Computed values

Crystal  Symmetry  Case  Functional  Calculated minimum vertical band gap [eV]
thiourea (CH4N2S)  Pnma  at 4 GPa  r²SCAN+D3(BJ)  3.450